Calculated properties

LDA predicts that a neutral interstitial O atom in Ti<sub>4</sub>NiAgAl<sub>6</sub> (Imm2) (24 atoms/cell) has a density of states within about 0.4 eV of the Fermi energy of 0.595 states/eV per atom. BEEF-vdW predicts that substitutional Sc on the Hf site in HfMnAu<sub>4</sub> (P4/mmm) (1 out of 4) has a density of states within about 0.4 eV of the Fermi energy of 0.408 states/eV per atom, a DOS spin polarization near E<sub>F</sub> of 10.80 %, a total magnetic moment per cell of 16.03 Bohr magnetons and a highest spin moment of any atom of 3.994 Bohr magnetons. OFR2 predicts that substitutional Pd on the Co site (site 1 of 3) in NbWCo<sub>4</sub> (P-3m1) (1 out of 24) has a density of states within about 0.4 eV of the Fermi energy of 1.470 states/eV per atom. r²SCAN gives substitutional Ga on the In site (site 3 of 3) in In<sub>3</sub>N<sub>2</sub>P (Cmc2<sub>1</sub>) (1 out of 12) a density of states within about 0.4 eV of the Fermi energy of 0.049 states/eV per atom. PBEsol+D3(BJ) gives Ba<sub>4</sub>CaInAl<sub>5</sub> (P-6m2) a density of states within about 0.4 eV of the Fermi energy of 0.622 states/eV per atom. r²SCAN predicts that Ni<sub>3</sub>In (Pm-3m) has a density of states within about 0.4 eV of the Fermi energy of 0.742 states/eV per atom, a DOS spin polarization near E<sub>F</sub> of -50.84 % and a highest spin moment of any atom of 0.339 Bohr magnetons. vdW-DF-C09 gives ZrTaIr6 (P4/mmm) a density of states within about 0.4 eV of the Fermi energy of 0.567 states/eV per atom. HSE06 predicts that BaMg<sub>6</sub>Zn<sub>4</sub> (P-6m2) has a density of states within about 0.4 eV of the Fermi energy of 0.351 states/eV per atom.